Simulation summary

1. alpha-cristobalite SiO2 (101) surface carrying 4.9 × 10¹⁴ single silanols/cm², band of the bend of OH bonded to Si (mixed with the Si-O stretch of OH bonded to Si; the higher in wavenumber of 2 such; one mode per cell) at the reacting site after the step Hf-O-H* + SiCl4 → Hf-O-SiCl3* + HCl (earlier: HfCl4 binds at O-H and loses Cl as HCl, then H2O replaces the grafted group's Cl with OH, releasing HCl (three times)), 1.6 nm² cell: r2SCAN+rVV10 (remark: such values missed their lab check in r2SCAN+rVV10; the product may have lower forms) ω_harm 1029 1/cm
2. β-Si3N4(0001) with 6.0 NH2/nm² and 6.0 NH/nm², gain peak (mostly the scissor of NH2 bonded to Hf and Si) in the infrared difference spectrum (after less before, reacting groups only, field normal to the surface, 20 cm-1 line width) of the step N-HfCl3* + NH3 → N-HfCl2(NH2)* + HCl (earlier: HfCl4 binds at N-H and loses Cl as HCl), 1.5 nm² cell: r2SCAN+rVV10 (remark: such values missed their lab check in r2SCAN+rVV10; the product may have lower forms) ω_harm 1528 1/cm
3. H-saturated Si(100)-2×1 (two H per dimer, one on each Si), band of the umbrella of CH3 bonded to O (2 modes per cell) at the reacting site after the step Si-H* + SiPh(OMe)3 → Si-SiPh(OMe)2* + MeOH, 1.2 nm² cell: DFT (PBEsol) (remark: the product may have lower forms) intensity-weighted centroid of the harmonic frequencies 1393 1/cm